Computed values

HSE06 predicts that N_P-H_i in gallium(III) phosphide (charge 0, spin 1/2, about C3v symmetry, nucleus: P with 4 Ga at 2.33 to 2.36 Å, 2.33 Å from the atom with the most spin, mean of 3 alike) (remark: the isotropic part lacks core polarization) has an A_iso(³¹P) of 58.0 MHz and a ³¹P anisotropic hyperfine coupling constant b (A∥ = a + 2b) of 12.3 MHz. DD-PBE0 on HSE06 geometries predicts that Be_Ga-P_N in gallium(III) nitride (charge 0, spin 1/2, about Cs symmetry, nucleus: P with 3 Ga at 2.24 to 2.25 Å and 1 Be at 2.25 Å, part of the defect and with the most spin) (remark: the isotropic part lacks core polarization) has an A_iso(³¹P) of 248 MHz and a ³¹P anisotropic hyperfine coupling constant b (A∥ = a + 2b) of 192 MHz.